{"compound": "RbK₃U₂Te₆", "space_group": "No. 12", "method": "r2SCAN+rVV10", "magnetic moment at the U site [Bohr magnetons]": 2.25}